r2SCAN predicts that PbSnGePAs [P1] has an elastic Debye temperature of 161.3 K.
rev-vdW-DF2 gives Pb2SBr2 [R-3m] an elastic constant C13 of 14.57 GPa, an elastic constant C33 of 26.85 GPa, an elastic constant C44 of 10.51 GPa and a Poisson's ratio (Hill average) of 0.283.